First-principles data

## β-Si3N4(0001) slab with 6.0 NH2 and 6.0 NH surface sites per nm², reaction N-SiH(NH2)(NMe2)* + NH3 → N-SiH(NH2)2* + HNMe2 (co-reactant's ligand exchange; following N-H* + SiH(NMe2)3 → N-SiH(NMe2)2* + HNMe2 and then N-SiH(NMe2)2* + NH3 → N-SiH(NH2)(NMe2)* + HNMe2; the grafted Si is bonded to one NH of the surface), 1.50 nm² supercell
transition-state theory on HSE06-D3(BJ)//r2SCAN+rVV10 with a CCSD(T) cluster correction results
remark: r2SCAN+rVV10 missed its lab check on barriers
log_10 k(300 °C) for barrier crossing by the adsorbed reactant (k in s⁻¹): -2.0
log_10 k(400 °C) for barrier crossing by the adsorbed reactant (k in s⁻¹): -0.1

## Ge(100)-(2×1) with one SH and one H on each dimer, all SH on the same side of the dimer row, etch step (*Ge)2(*GeH)Ge(SH) + HF(g) + HF(g) → (*Ge)2(*GeH)GeF + HF(g) + H2S(g) (HF replacing SH, with a second HF as the proton's relay), site Ge starting with bonds to S at 2.26 Å and to Ge at 2.45, 2.46, 2.50 Å, 1.28 nm² cell
transition-state theory on ωB97M-V//r2SCAN+rVV10 results
remark: r2SCAN+rVV10 missed its lab check on barriers
base-10 logarithm of the forward rate constant in s⁻¹ at 25 °C, with the adsorbed state as the initial state: -6.2
base-10 logarithm of the forward rate constant in s⁻¹ at 250 °C, with the adsorbed state as the initial state: 1.6
base-10 logarithm of the forward rate constant in s⁻¹ at 600 °C, with the adsorbed state as the initial state: 5.8

## α-cristobalite SiO2(101) at a hydroxyl coverage of 4.9 nm⁻² (one OH per silanol Si), reaction O-SnBr3* + H2O → O-SnBr2(OH)* + HBr (co-reactant's ligand exchange; following O-H* + SnBr4 → O-SnBr3* + HBr; the grafted Sn is bonded to one O of the surface), 1.63 nm² supercell
transition-state theory on HSE06-D3(BJ)//r2SCAN+rVV10 results
remark: r2SCAN+rVV10 missed its lab check on barriers; the products lie above the transition state
log_10 k(300 °C) for barrier crossing by the adsorbed reactant (k in s⁻¹): 3.3
log_10 k(400 °C) for barrier crossing by the adsorbed reactant (k in s⁻¹): 4.5